Task: estimate the PBEsol result for wurtzite ZnO with 8.33% Mg on the cation sublattice (stress-free, Zn44Mg4O48 SQS supercell, one configuration, monodomain) (remark: the same calculation in r2SCAN+rVV10 missed its lab check).
Answer: piezoelectric constant d33 12.3 pm/V, piezoelectric constant d31 -6.1 pm/V, piezoelectric constant d15 -13.2 pm/V and piezoelectric constant d33,f of a clamped film (along c) 6.04 pm/V

Task: estimate the HSE06 (relaxed in HSE06) result for interstitial H in amorphous In-Zn oxide (In:Zn = 1:3) (153-atom sample no. 5) (remark: a learned potential made the glass; not checked against measurements; the RPA puts such levels lower in energy).
Answer: transition level below conduction band (+1/-1, between each charge's most stable site, counting only the hydride at -1) -1.20 eV and transition level below conduction band (+1/-1, between each charge's most stable site) -0.79 eV

Task: estimate the LAK on r2SCAN geometries result for a Ga atom (with a share of the trapped electrons; neighbours O at 1.84, 1.93 and 1.95 Å; nearest metal Zn at 2.34 Å; 1.53 Å from the defect) at an O vacancy (charge 0; the missing O was bonded to 1 Ga and 2 Zn; nearest metals Ga at 1.5 Å, Zn at 1.6 Å, Zn at 2.6 Å, Ga at 2.9 Å and Zn at 3.7 Å) in amorphous 1:3:6 indium-gallium-zinc oxide (remark: such values missed their lab check; a learned potential made the glass; includes a lasting rearrangement of the glass).
Answer: quadrupole coupling C_Q of ⁷¹Ga -32.0 MHz and field-gradient asymmetry η 0.21

Q: What does r2SCAN give for C_Si in β-silicon nitride (space group #176) (charge -2, C1 symmetry, atom: the defect's C, with 3 N and 1 Si as neighbours) (remark: the defect has a further local mode, which wasn't calculated)?
A: The on-site force constant (stiffest axis, with all other atoms held) is 31.3 eV/Å², the on-site force constant (middle axis, with all other atoms held) is 23.2 eV/Å² and the on-site force constant (softest axis, with all other atoms held) is 20.6 eV/Å².

Q: What does r2SCAN+rVV10//rev-vdW-DF2 give for the reaction SiCl3N(CH3)2* → SiCl2N(CH3)2* + Cl* on Si-terminated Mo3Si(110) (remark: the same calculation in rev-vdW-DF2 missed its lab check)?
A: The energy of the transition state relative to the gas-phase reactant is -0.39 eV.

Task: estimate the r2SCAN+rVV10 result for an isolated slab with 8 metal-atom layers built from bulk ferroelectric Pca21 Hf0.5Zr0.5O2 in the (101) orientation (polarization along c, alternating Hf and Zr planes, 1 F⁻ adsorbed on the positive surface and as many H⁺ on the negative surface per 37 Å² cell) (remark: the same calculation in HSE06 missed its lab check; sensitive to the arrangement of H; the k-mesh can miss a band edge).
Answer: ionisation energy (from the bulk band edge, polarization's positive face) 6.99 eV and ionisation energy (from the bulk band edge, polarization's negative face) 6.15 eV

Task: estimate the HSE06 result for Ni_Si in 4H-silicon carbide (4H polytype, charge -2, spin 1, on the hexagonal site of Si, about C3v symmetry, nucleus: C with 4 Si at 1.87 to 1.90 Å, 4.77 Å from the atom with the most spin, mean of 6 alike).
Answer: isotropic ¹³C hyperfine coupling a 3.99 MHz, axial ¹³C hyperfine coupling b (A∥ = a + 2b) 0.73 MHz, net spin on the atom (in its Voronoi cell) 0.011 electrons, net s spin on the atom (in its PAW sphere) 0.001 electrons and net p spin on the atom (in its PAW sphere) 0.006 electrons

Q: What does RPBE ΔSCF on r2SCAN+rVV10 geometries give for a C atom (in C8H21N2Si; bonded to 3 H and C; one of 4 alike) of reacted SiH2(NEt2)2 (split into C8H21N2Si (on Co and Si) and H (on Co)) on bare CoSi2(111), ending in a Si-Co-Si trilayer (coverage 0.91 per nm²) (remark: not checked against measurements; other products may be lower; the hole is probably overscreened in this small cell)?
A: The core-level C 1s binding-energy shift (relative to C bonded to 3 H and C in gaseous SiH2(NEt2)2, after adding the adsorbate-free surface's work function) is 0.11 eV.

Task: estimate the detailed balance with unit sticking on r2SCAN+rVV10//rev-vdW-DF2 result for HI/CoAl(110) with mixed Al/Co termination (remark: the same calculation in rev-vdW-DF2 missed its lab check on binding energies; the slab's lower magnetic state isn't used).
Answer: log10 of the desorption rate constant in s⁻¹ (200 °C) 7.2, log10 of the desorption rate constant in s⁻¹ (300 °C) 8.4 and log10 of the desorption rate constant in s⁻¹ (400 °C) 9.3

Q: What does PW6B95-D3(BJ)//ωB97X-D3(BJ) give for the pre-reaction complex for the gas-phase abstraction reaction AlH(CH3)2 + H → Al(CH3)2 + H2 (spin-1/2 state) (remark: not checked against measurements)?
A: The enthalpy at 298 K relative to the separated reactants is -45.0 kJ/mol.

Q: What does rev-vdW-DF2 give for the reaction 8 Al(CH3CH(CH2)CH3)3(g) + TaI5(g) → Al3Ta(s) + 5 Al(CH3CH(CH2)CH3)2I(g) + 14 CH3C(CH2)CH3(g) + 7 H2(g) (remark: this method missed its lab check, putting depositions too far uphill)?
A: The electronic reaction energy is 6.31 eV, the reaction free energy with each gas at 1 bar (200 °C) is -7.86 eV, the reaction free energy with each gas at 1 bar (300 °C) is -10.39 eV and the reaction free energy with each gas at 1 bar (400 °C) is -12.94 eV.

Q: What does PBE0-D3(BJ) on r2SCAN+rVV10 geometries give for the reaction Si-O + H2O → Si-OH + H-O of one molecule with one Si-O bond in vitreous Zn2SiO4 (at one 1.62 Å bond chosen for a low-energy saddle point, where the Si under attack has 4 O neighbours and the leaving O has 1 Si and 2 Zn, its other bonds lying at 95° and 142° to this one) (remark: the same calculation in r2SCAN+rVV10 missed its lab check on reaction energies; a learned potential made the glass; other bonds change too; the search is unsure in glasses with a metal; the attacked bond doesn't fully break; includes a lasting rearrangement of the glass)?
A: The reaction energy (from the free gas and the empty glass, negative if favourable) is -0.44 eV.

Q: What does harmonic transition-state theory on optB88-vdW//rev-vdW-DF2 give for SiH2I2(a) → SiH2I(a) + I(a) on CoSi(100)-Co/Si (remark: the same calculation in rev-vdW-DF2 missed its lab check on barriers; it probably has a faster way to split)?
A: The log10 of the backward rate constant in s⁻¹ (300 °C, per site at unit coverages) is 8.2 and the log10 of the reaction probability per collision from the gas (300 °C) is 0.0.

Task: estimate the ωB97X-D3(BJ) result for gaseous CHFI2⁺ (doublet, rearranged, cation of: fluorodiiodomethane).
Answer: Hirshfeld spin population on the F atom 0.00 and Hirshfeld spin population on each I atom 0.49

Task: estimate the ωB97M-V//ωB97X-D3(BJ) result for the gas-phase electron-impact dissociative ionization e + ScCl3(NH3) → ScCl3⁺ + NH3 + 2e (remark: not checked against measurements).
Answer: thermochemical threshold energy at 0 K 12.49 eV

Q: What does transition-state theory on r2SCAN+rVV10 give for the reaction [C2H5O]* + Hf(NMe2)4 → NMe2* + [C2H5O]Hf(NMe2)3 (Hf(NMe2)4 = tetrakis(dimethylamido)hafnium) at a full inhibitor layer of ethanol (bound by EtOH + OH* → C2H5O* + H2O; 4.7 per nm²) on a-Ta2O5 with a surface OH coverage of 4.7 per nm² (1.27 nm² supercell, gas pressure 10 Pa) (remark: not checked against measurements; from a constrained structure, not a true saddle; one patch of a glass that a learned potential made; the products lie above the transition state; the slab has a lower form; with estimated vibrations)?
A: The Arrhenius activation energy of the reaction from the adsorbed state (250 °C) is 0.98 eV, the log10 of the prefactor of the reaction from the adsorbed state in s⁻¹ (250 °C) is 13.1, the log10 of the rate constant of the reaction from the adsorbed state in s⁻¹ (250 °C) is 3.7 and the log10 of the reaction probability per collision (250 °C) is -9.0.

Q: What does r2SCAN give for an O atom (bonded to 2 Ga and 1 Zn at 1.85 to 2.01 Å) in amorphous 1:3:2 indium-gallium-zinc oxide (non-defective cell, melt-quench realization 2) (remark: such values missed their lab check; a learned potential made the glass)?
A: The quadrupole coupling C_Q of ¹⁷O is 4.31 MHz and the field-gradient asymmetry η is 0.60.

Task: estimate the rev-vdW-DF2 result for CH2C(CH2)CHO on Ru(0001).
Answer: shortest bond from adsorbate C to surface Ru 2.12 Å, shortest bond from adsorbate O to surface Ru 2.15 Å, longest C-C bond length within the adsorbate 1.47 Å and C-O bond length within the adsorbate 1.38 Å

Q: What does r2SCAN+rVV10//rev-vdW-DF2 give for AlH3(N(CH3)3) adsorbed on Al/Ni-terminated NiAl(110) precovered with 3.7 (Cp) per nm² (1.64 nm² cell) (remark: the same calculation in rev-vdW-DF2 missed its lab check on clean surfaces; the clean surface's cell may differ in width)?
A: The change in adsorption energy from the clean surface (positive if weaker) is 1.18 eV.

Task: estimate the PBEsol result for the band of the Si-O stretch of OH bonded to Si (mixed with the motion of the slab's own bonds; one mode per cell) at the reacting site before the step O-HfCl3* + H2O → O-HfCl2(OH)* + HCl (earlier: HfCl4 binds at O-H and loses Cl as HCl) on hydroxylated α-cristobalite SiO2(101) (single silanols, 4.9 OH/nm²) (1.6 nm² supercell) (remark: such values missed their lab check in r2SCAN+rVV10).
Answer: harmonic wavenumber 908 cm-1

Q: What does ωB97M-V//r2SCAN+rVV10 give for the reaction Li* + F* + Sn(acac)2(g) → Li vacancy + Li(acac)(g) + SnF(acac)(g) at a top Li atom (originally bonded to 5 F) on LiF(100) slab (surface unit cell of 1.18 nm²) (remark: r2SCAN+rVV10 missed its lab check on which materials etch)?
A: The overall reaction energy per atom removed is 3.17 eV.

Q: What does RPBE//rev-vdW-DF2 give for CH3C(CH2)CH3 adsorbed on Al-terminated RuAl(100) precovered with 1.9 tmm per nm² (1.07 nm² cell, tmm: trimethylenemethane) (remark: the same calculation in rev-vdW-DF2 missed its lab check on clean surfaces)?
A: The adsorption energy (negative if bound) is 0.40 eV and the change in adsorption energy from the clean surface (positive if weaker) is 0.42 eV.

Task: estimate the LDA result for polar o-ZrO2 with 6.25% of the cations replaced by Er and 1.56% of the O sites left vacant as compensation (σ = 0, one Zr30Er2O63 SQS supercell, coherent polarization reversal with polar/spacer layer exchange) (remark: the same calculation in r2SCAN+rVV10 missed its lab check; real films switch at far lower fields).
Answer: intrinsic coercive field from the path's steepest slope (forward) 8.5 MV/cm and intrinsic coercive field from the path's steepest slope (backward) 6.6 MV/cm

Q: What does optB88-vdW on rev-vdW-DF2 geometries give for an ordered monolayer of the carboxylic acid C13H23F3O2 (R-COOH → RCOO* + ½ H2, R = 12,12,12-trifluorododecyl) on bare Cu(111) substrate (3.64 molecules/nm², 1 per cell) (remark: not checked against measurements)?
A: The reaction energy per molecule (from the uncoated surface and the gas, negative if favourable) is -2.03 eV.

Q: What does transition-state theory on ωB97M-V//r2SCAN+rVV10 give for the reaction O-H* + MoO2Cl2 → O-MoO2Cl* + HCl at a full inhibitor layer of hexamethyldisilazane (bound by SiMe3(NHSiMe3) + H* → SiC3H9* + SiC3H11N; 2.7 per nm²) on a-Al2O3 with a surface OH coverage of 7.2 per nm² (1.11 nm² supercell, gas pressure 10 Pa) (remark: not checked against measurements; from a constrained structure, not a true saddle; one patch of a glass that a learned potential made; the products lie above the transition state; the slab has a lower form; with estimated vibrations)?
A: The Arrhenius activation energy of the reaction from the adsorbed state (400 °C) is 0.64 eV, the log10 of the rate constant of the reaction from the adsorbed state in s⁻¹ (400 °C) is 8.4 and the log10 of the reaction probability per collision (400 °C) is -5.3.

Q: What does ωB97M-V//ωB97X-D3(BJ) (ωB97X-V for some structures) give for the gas-phase formation of Mo(SiCl3)Cl3 and HCl from MoCl4 and SiHCl3 by silylation (remark: not checked against measurements)?
A: The activation enthalpy at 298 K (from separated reactants, triplet path) is 159.0 kJ/mol.

Q: What does HSE06 give for a Ti_In-O_i pair in bixbyite indium(III) oxide (charge 0, spin 1/2, on the In site with 6 O at a mean 2.19 Å, about C1 symmetry, nucleus: In with 6 O at 2.13 to 2.25 Å, 3.03 Å from the atom with the most spin) (remark: this charge is never the stable one; the isotropic part lacks core polarization)?
A: The principal ¹¹⁵In hyperfine value (smallest in size) is -44.1 MHz, the principal ¹¹⁵In hyperfine value (middle in size) is -44.4 MHz and the principal ¹¹⁵In hyperfine value (largest in size) is -48.6 MHz.

Q: What does r2SCAN give for cubic La3Pt3Bi4 (space group #220) (remark: without dispersion, so weakly bound layers or chains may lie too far apart)?
A: The lattice constant a is 10.230 Å.

Q: What does HSE06 (relaxed in HSE06) give for an O vacancy holding two H in amorphous In-Ga-Zn oxide (In:Ga:Zn = 5:1:3) (EF = EC, 6 sampled sites capable of trapping electrons) (remark: a learned potential made the glass; not checked against measurements)?
A: The share of sites whose stable charge is +2 is 100 %.

Q: What does CCSD(T)//ωB97X-D3(BJ) give for the protonolysis reaction HfCl4(g) + HCOOH(g) → Hf(HCOO)Cl3(g) + HCl(g) (remark: the same calculation in ωB97M-V missed its lab check on activation energies; its basis overbinds saddles with such heavy atoms, so the barrier is probably too low)?
A: The activation enthalpy at 298 K (from separated reactants, singlet path) is 3.3 kJ/mol.

Task: estimate the transition-state theory on r2SCAN+rVV10 result for AlCl3 adsorbed on a full inhibitor layer of butanethiol (bound by BuSH → C4H9* + S* + ½ H2; 2.7 per nm²) on clean tungsten (110) surface (1.48 nm² supercell, gas pressure 10 Pa) (remark: not checked against measurements; the inhibitors move aside, over an unknown barrier; with estimated vibrations).
Answer: log10 of the equilibrium fractional coverage by the intact molecule, ignoring reactions (250 °C) 0.0

Q: What does r2SCAN-D4/SMD//B3LYP-D4 give for the aqueous cleavage of the Si-Si bond of SiH-Si under the dimer of a nine-atom cage cut from Si(100) and capped with H (a cluster model of silicon) by water (in neat water with 3 additional explicit waters, direct route without adduct formation) (remark: this method missed its lab check)?
A: The Gibbs energy of the reactant complex relative to the separated reactants (25 °C) is 22.6 kJ/mol, the Gibbs energy of the first transition state relative to the separated reactants (Si-O forms, Si-Si breaks and 2 H transfers, 25 °C) is 124.1 kJ/mol, the Gibbs energy of the intermediate relative to the separated reactants (with the bond broken and a new group on the center, 25 °C) is 100.3 kJ/mol, the Gibbs energy of the second transition state relative to the separated reactants (2 H transfers, 25 °C) is 90.2 kJ/mol and the Gibbs energy of the product complex relative to the separated reactants (25 °C) is -29.4 kJ/mol.